* cubic lead titanium oxide, Pmmm initial structure: GW (G0W0 from LDA) theoretical electronic band gap 2.81 eV
* LiAlTi2O6 (Pmm2): DFT-PBEsol theoretical electronic band gap 3.18 eV
* CdZn2O3 (Imm2), +0.75% biaxial strain in the (001) plane: DFT-PBEsol (remark: doubtful: the gap is so narrow that the bands may be crossed or inverted) theoretical electronic band gap 0.08 eV
* BiSbSeTe2, sheet: PBE0@PBE theoretical electronic band gap 1.69 eV
* rhombohedral Zn5S2Te3 (R3m, rhombohedral), uniaxial strain ∥ [1-100]: -1.5%: DFT-PBEsol theoretical electronic band gap 0.21 eV
* rhombohedral Ge9Si (R3m, rhombohedral): PBE0 (remark: doubtful: the k-mesh, or the interpolation on it, may be too coarse) theoretical electronic band gap 1.34 eV
* Cu2CdSnO4 (P-3m1), +1% biaxial strain in the (10-10) plane: DFT-PBE theoretical electronic band gap 0.00 eV
* tetragonal yttrium orthoniobate (P-4m2, tetragonal), 20 GPa: GW (G0W0 from PBE) theoretical electronic band gap 2.72 eV [measured: YNbO4 (C2/c) at ambient pressure: optical gap 4.4 eV (luminescence excitation spectrum)]
* GeSi13 (Cm), -3% biaxial strain in the (001) plane: WC (remark: doubtful: the gap is so narrow that the bands may be crossed or inverted) theoretical electronic band gap 0.09 eV
* rhombohedral magnesium metastannate (R3c, rhombohedral), 5 GPa: mBJ theoretical electronic band gap 4.46 eV [measured: MgSnO3 (phase not stated): optical gap 3.38 eV (film, direct allowed, spray-deposited from 1:1 Mg:Sn solution, annealed at 500 C, Tauc plot)]
* tetragonal Hf3ZrO8 (P-4m2, tetragonal): mBJ theoretical electronic band gap 5.39 eV
* ZnP2O6 (Cc), +1% uniaxial strain along [100]: DFT (LDA) theoretical electronic band gap 4.77 eV
* Au2CuSn (P-6m2): DFT-r2SCAN theoretical electronic band gap 0.00 eV
* tetragonal BaCdAsF (P4/nmm, tetragonal), uniaxial strain ∥ [001]: +2%: PBE0@PBE theoretical electronic band gap 2.45 eV
* tetragonal HfWO4 (I-4m2, tetragonal): HSEsol theoretical electronic band gap 0.00 eV
* trigonal Ti2Se3Te (P3m1, trigonal), (0001) biaxial strain, ε = +0.5%: PBE+D3(BJ) theoretical electronic band gap 0.00 eV